Computed values

FeCoBe2 (space group I4/mmm, No. 139), (111) face; DFT (r2SCAN); E_vac − E_F 4.53 eV
V2C (space group P-3m1), (01-13) surface; DFT (r2SCAN); E_vac − E_F 4.05 eV
Pd2CuSn (space group P4/mmm, No. 123), (111) face; DFT (r2SCAN); E_vac − E_F 4.64 eV
Fe3Si (triiron silicide) (space group Pm-3n, No. 223), (110) face; DFT (r2SCAN); E_vac − E_F 4.53 eV
AcMg2Bi2 (space group P-3m1), (0001) surface; r2SCAN+rVV10; E_vac − E_F 3.06 eV
Hf4C3N (space group R-3m, No. 166), (01-18) face; DFT (r2SCAN); E_vac − E_F 3.24 eV
Ru3OsSi4 (space group R-3m, No. 166), (01-18) face; DFT (r2SCAN); E_vac − E_F 5.00 eV
AlB2-type zirconium boride, (10-11) face; DFT (r2SCAN); E_vac − E_F 4.09 eV; vs expt.: ZrB2 (P6/mmm): work function 3.69 eV (extrapolated to 0 K from linear high-temperature dependence)
Ni3Rh8 (space group C2/m, No. 12), (401) face; DFT (r2SCAN); E_vac − E_F 4.95 eV
Lu3B3N (space group P-3m1, No. 164), (0001) face; DFT (r2SCAN); E_vac − E_F 4.25 eV
Zr8Re (space group C2/m, No. 12), (311) face; DFT (r2SCAN); E_vac − E_F 3.95 eV
CaAg2Si2 (space group I4/mmm, No. 139), (110) face; DFT (r2SCAN); E_vac − E_F 3.94 eV
Fe3Al2Si3 (space group P-1, No. 2), (010) face, no spin; DFT (r2SCAN); E_vac − E_F 4.79 eV
ternary skutterudite Ge3Ir2Se3 (space group R-3), (10-11) surface; r2SCAN+rVV10; E_vac − E_F 4.80 eV
Hf2AlSi2 (space group Immm, No. 71), (112) face; DFT (r2SCAN); E_vac − E_F 4.29 eV
BaPd3Sb4 (space group Cmcm, No. 63), (110) face; DFT (r2SCAN); E_vac − E_F 3.90 eV
W2MoTc (space group Fm-3m, No. 225), (110) face; DFT-PBEsol; E_vac − E_F 4.88 eV
HfTa2N (space group Immm, No. 71), (110) face; r2SCAN+rVV10; E_vac − E_F 4.60 eV
Sc2ReTc3 (space group P6_3/mmc, No. 194), (11-20) face; DFT (r2SCAN); E_vac − E_F 4.16 eV
D022 TaPd3 (space group I4/mmm), (111) surface; DFT (r2SCAN); E_vac − E_F 4.52 eV
Sc2PdGa8 (space group P4/mmm, No. 123), (112) face; DFT (r2SCAN); E_vac − E_F 4.30 eV
CsAu3 (space group P-62m, No. 189), (0001) face; r2SCAN+rVV10; E_vac − E_F 1.50 eV
MnFe6Co2 (space group C2/m, No. 12), (010) face; DFT (r2SCAN); E_vac − E_F 4.77 eV
TiAl5 (space group Cmmm, No. 65), (010) face; DFT (r2SCAN); E_vac − E_F 4.36 eV